Computed values

## BaIrGeO6 [P312, No. 149], ε_biax = +2% in the (0001) plane
HSE06 results
maximum local spin moment: 1.576 μB

## CaRuO4 [I41/a]
MS1 results
remark: not the ground state
maximum local spin moment: 1.072 μB